Calculated properties

Crystal; Case; Method; Remark; ΔEB(Ga 2p3/2) relative to the substrate line [eV]
bare (010) face of beta-Ga2O3; "surface Ga atom (bonded to 3 O, and to O of the adsorbate; 0.1 Å below the adsorbate-free surface's top heavy atom) beside intact adsorbed acetylacetone (enol), coverage 0.73 per nm²"; HSE06 ΔSCF on r2SCAN+rVV10 geometries; "its lab check passed, but had no case like this; the surface is metastable, as it has a lower form; at best metastable, as a reacted form is lower; a bond of the surface opens"; -0.27
GaN(10-10) (clean surface); "surface Ga atom (bonded to 3 N, and to Cl of the adsorbate; 0.1 Å below the adsorbate-free surface's top heavy atom) beside intact adsorbed SiMe3Cl, coverage 1.01 per nm²"; PBEsol ΔSCF on r2SCAN+rVV10 geometries; "its lab check passed, but had no case like this; at best metastable, as a reacted form is lower"; 0.52
a-InGaZnO4 (6.9 OH/nm²); "surface Ga atom (bonded to 4 O, and to Cl of the adsorbate; 2.3 Å below the adsorbate-free surface's top heavy atom) beside the adsorbed product of the step O-H* + O-ZrCl3* → (O)2ZrCl2* + HCl (earlier: ZrCl4 binds at O-H and loses Cl as HCl), coverage 0.86 per nm²"; PBEsol ΔSCF on r2SCAN+rVV10 geometries; "its lab check passed, but had no case like this; one small patch, and a learned potential made the glass; the surface is metastable, as it has a lower form; the product may have lower forms"; 0.37